Computed values

Within r²SCAN, a tetragonal Mg2Cd3Te5(100) slab (space group I-4m2, tetragonal) (6.9-Å-thick slab) is found to have a surface energy of 0.34 J/m2.
a hexagonal La3Pd2CuIn3(10-10) slab (space group P-62m, hexagonal) (6.6-Å-thick slab) was studied in PET-OMAD-S (machine-learned potential), where its surface energy equals 1.06 J/m2.